r2SCAN meta-GGA predicts that the (201) surface of VGe [P213] has a work function of 4.44 eV. r2SCAN meta-GGA predicts that the (001) surface plane of Zr2Nb2C3 (zirconium niobium carbide) [C2/m] has a work function of 3.58 eV. r2SCAN meta-GGA predicts that CsCl-type ruthenium monosilicide(100) surface has a work function of 4.67 eV. r2SCAN meta-GGA gives the (0001) surface plane of Al2IrO6 (aluminum iridium oxide) [P-31c] a work function of 7.63 eV. r2SCAN+rVV10 gives the (0001) surface plane of Y3Zr2N4 (yttrium zirconium nitride) [P-3m1] a work function of 3.62 eV. DFT (PBEsol) predicts that the (001) surface plane of LaCr2Th2N6 (lanthanum chromium thorium nitride) [I4/mmm] has a work function of 1.69 eV. r2SCAN+rVV10 predicts that the (215) surface of MoCr2Mn2 [I4/mmm] has a work function of 4.06 eV. r2SCAN meta-GGA predicts that BaIn2Ge6As2(11-20) surface [P63/mmc] has a work function of 4.15 eV. r2SCAN meta-GGA predicts that the (10-14) surface plane of Th-Mn-Al compound Th2Mn3Al [R-3m] has a work function of 3.86 eV. r2SCAN meta-GGA gives the (102) surface plane of NiTi6N7 (nickel titanium nitride) [P21/m] a work function of 3.41 eV. r2SCAN meta-GGA gives the (100) surface plane of Cu2OsRe3S8 (copper osmium rhenium sulfide) [I-42m] a work function of 4.86 eV. r2SCAN+rVV10 gives the (110) surface of Mn2NbGa [Fm-3m] a work function of 4.39 eV. r2SCAN meta-GGA predicts that the (110) surface plane of V-Mn-Fe compound V4MnFe3 [P4/mmm] has a work function of 4.58 eV. r2SCAN meta-GGA gives the (211) surface plane of Hf-Mn-Co compound HfMn3Co4 [Im-3m] a work function of 4.07 eV. r2SCAN meta-GGA gives the (10-12) surface plane of Fe-Ir compound FeIr3 [P63/mmc] a work function of 4.98 eV. r2SCAN meta-GGA predicts that the (100) surface plane of Pt2Al3Si (platinum aluminum silicide) [Pmma] has a work function of 4.62 eV.